DFT results

Within rev-vdW-DF2, outward diffusion of H at the Al-terminated γ-TiAl(110) surface (indices of the four-atom cell, the most weakly bound atom of an adsorbed layer of 10.2 H atoms/nm² (7 per cell), with the others left on the surface, from its most stable site up to 2.15 Å deep to that on the surface) (remark: not checked against measurements; rough, as the saddle is mainly a motion of other atoms) is found to have a ZPE(TS) − ZPE(IS) of 0.03 eV and a pre-exp. factor (300 °C) of 5.7e+12 s⁻¹.